First-principles data

sphalerite SeZn, phosphorus substitutional on zinc, N_defect = 1e20 cm^-3, charge state +1, free-carrier scattering omitted
functional: r2SCAN + T-matrix and Boltzmann transport
remark: this method missed its lab check on dopants that give free carriers
mean phonon-defect scattering rate τ⁻¹ at 0.5 THz from the mass perturbation VM alone: 0.0049 ns⁻¹
mean phonon-defect scattering rate τ⁻¹ at 1 THz from the mass perturbation VM alone: 0.10 ns⁻¹
mean phonon-defect scattering rate τ⁻¹ at 1.5 THz from the mass perturbation VM alone: 0.79 ns⁻¹
mean phonon-defect scattering rate τ⁻¹ at 2 THz from the mass perturbation VM alone: 5.4 ns⁻¹
mean phonon-defect scattering rate τ⁻¹ at 3 THz from the mass perturbation VM alone: 34 ns⁻¹